Ba2CoGa (space group R3m), +1% uniaxial strain along [11-20] by LDA (remark: doubtful) -> mean Fermi velocity 2.232 10⁵ m/s
BaRhZn2 (space group R-3m, rhombohedral) by MACE-MPA-0 (machine-learned potential) -> formation energy -0.33 eV/atom